Formula  Symmetry  Method  Volume [Å³/atom]
TiTaC2  P-3m1  SevenNet-l3i5 (machine-learned potential)  11
CsNa2Sb  Fm-3m  HSE06  33